{"compound": "Ti4CoCu8Al3", "space_group": "P4/mmm", "system": "at p = 12 GPa", "method": "DFT-HSE06", "remark": "doubtful: the cell isn't fully relaxed", "net magnetization [Bohr magnetons per atom]": 0.4}
{"compound": "RbLiGeF6", "space_group": "P312", "method": "BEEF-vdW", "E_f [eV atom⁻¹]": -2.8}